{"formula": "a-C:H with a hydrogen content of 36 at.% (simulation cell C96H54)", "case": "reaction C=C + HBr → C(Br)-CH of one molecule with one C=C bond, at one 1.35 Å bond picked for a low transition state, with the attacked C bonded to 1 H and 2 C, and the double bond's other C to 1 H and 2 C at angles of 118° and 125° to the bond, with the molecule beside it, before it reacts", "xc": "r2SCAN+rVV10", "remark": "the glass is a bond-switching model; the molecule is no longer intact at the start", "q_Bader(attacked C) [e]": -0.10, "QTAIM charge of the other C of the double bond [e]": -0.01, "Bader effective charge of the Br atom originating from the molecule [e]": -0.79, "net Bader charge on the transferring H [e]": 0.07}